First-principles data

- CoIr2Si6 [P-3m1]: MACE-MPA-0 (machine-learned potential) (remark: without LO-TO splitting) ω_max(Γ) 356 cm⁻¹
- Ti3SiO8 [C2/m]: GW (G0W0 from PBE) calculated bandgap energy 2.8 eV